At the GGA-PBEsol level, O-site N (N$_{O}$) (site 2 of 6) in tantalum niobium oxide TaNbO$_{5}$ [P2/m, no. 10] (substituted fraction x = 1/20) shows a net spin moment of the cell of 1 μB and a largest spin moment on one atom of 0.547 μB.
At the HSE level, mullite-type Bi$_{2}$Al$_{4}$O$_{9}$ shows a theoretical widest gap near the Fermi level of 4.065 eV and a theoretical gap between filled and empty levels of 4.065 eV.
At the GGA-PBEsol level, the (010) surface of BaSbBr [Fdd2] (5.1 Å film) shows an electron affinity of 2.73 eV.
At the PBE+D3(BJ) level, an atomically thin sheet of ordered In$_{0.25}$Ga$_{0.75}$Se$_{0.5}$S$_{0.5}$ [Pm, no. 6] (2-layer-thick film) shows a cleavage energy of 0.29 J/m2.
According to r²SCAN, the (110) surface of PdAu [P4/nmm] (8.1 Å film) has a density of states within about 0.2 eV of the Fermi level of 0.948 states/eV per atom.
At the GGA-PBE level, neutral Mn on the Cd site (Mn$_{Cd}$) in cadmium manganese selenide CdMnSe$_{2}$ [C2/m, no. 12] (32 atoms/cell) shows a theoretical widest gap near the Fermi level of 0.404 eV and a theoretical gap between filled and empty levels of 0.404 eV.
According to vdW-DF-cx, neutral Zr on the Hf site (Zr$_{Hf}$) (site 2 of 2) in ordered Hf$_{0.75}$Zr$_{0.25}$O$_{2}$ [I$\bar{4}$2m, no. 121] (pure-element reservoirs, 24-atom supercell) (remark: doubtful: it includes the strain energy of another functional's geometry) has a formation energy of 0.16 eV.
At the HSE level, a (1 1 0)-oriented surface of InSb-I (d$_{slab}$ = 11.4 Å) shows an ionization energy of 4.89 eV. Experimentally, the (110) surface of InSb (F-43m) has an ionisation energy of 4.84 eV (single crystal, (110) face, 1x1 surface).
According to GGA-PBE, the (11-20) surface of Ti4C3N [R-3m] (7.6 Å film) (remark: doubtful: it includes the strain energy of another functional's geometry) has a surface energy of 3.48 J/m2.
According to GGA-PBEsol, the ruthenium cobalt silicide RuCoSi$_{4}$ [C2/m, no. 12] has a bulk modulus of 193 GPa.
According to RPBE+SOC, a (11$\bar{2}$0) slab of Rh (~8 Å thick, outermost Rh replaced by Pd) has a density of states within about 0.2 eV of the Fermi level of 1.935 states/eV per atom.
According to GGA-PBE, a (0 0 1)-oriented surface of MnP-type PdGe [Pnma, no. 62] (d$_{slab}$ = 12.4 Å) has a work function of 4.20 eV.
At the PET-OMat-S (machine-learned potential) level, CoAgSiGe [Pmc2$_{1}$, no. 26] shows a formation energy of -0.06 eV/atom.
At the GGA-PBEsol level, a neutral Te vacancy (site 5 of 9) in a sheet of Bi5SbTe9 (30-atom cell) shows an electron affinity of 4.33 eV.
According to PBE+U, BaSrMn2O6 [P-6m2] (remark: not the ground state) has a largest spin moment on one atom of 3.001 μB.
According to GGA-PBEsol, a (0 1 0)-oriented surface of intermetallic TiMo [Cmmm, no. 65] (d$_{slab}$ = 7.0 Å) has a work function of 4.27 eV.